DFT results

Zn3Cd5S7Te in Cm | Stillinger-Weber (force field) | K0 66 GPa
K2NiF4-type Ca2SiO4 in I4/mmm | WC | computed energy gap 4.33 eV
Al3FeMn2 in P4/mmm, biaxial ε∥ = -2%, (001) plane | PET-OMat-S (machine-learned potential) | E_strain 1.302 meV per atom | average of the two in-plane principal stresses (tension taken as positive) -0.333 GPa
Pt3Co in C2/m, ↑↑↓↓ | DFT-PBEsol | density of states within about 0.4 eV of the Fermi energy 1.489 states/eV per atom | highest spin magnetic moment among all atomic sites 1.759 μB | total energy relative to the calculation initialised with parallel magnetic moments 207.5 meV per Co atom [measured: Pt3Co (L1_2 ordered, Pm-3m): ordered moment 1.64 μB (for Co, bulk, chemically ordered, polarized neutron scattering)]
C4H10S in P1 | DD-r²SCANH | computed smallest direct gap 7.311 eV
silicon tetrahydride (SiH4) in C2/c, at a pressure of 8 GPa | r²SCAN0 | computed energy gap 5.94 eV
Ti3AlC2 in P63/mmc, +1.5% shear strain between [1-100] and [0001] | vdW-DF-cx | density of states within about 0.4 eV of the Fermi energy 0.326 states/eV per atom
calcium nitride fluoride (Ca2NF) in Fd-3m | HSE12s | computed smallest direct gap 2.959 eV
FeSCl7 in P1 | vdW-DF2 | highest spin magnetic moment among all atomic sites 3.666 μB
Ge7Si in P-4m2, +2% axial strain along [100] at fixed cross-section | Tersoff (force field) | lowest zone-centre optic mode frequency (negative when imaginary) 98.71 cm^-1
HgPb4SSe4 in I4/m | DFT-r2SCAN | theoretical density 8.204 g/cc | avg. NN distance rNN 2.879 Å | unit cell dimension a 9.512 Å | lattice parameter c 6.162 Å | mean distance between the mercury site and the 6 closest atoms 2.930 Å
Sn6CuSb2 in P-62m | DFT-r2SCAN | E_f 0.20 eV atom⁻¹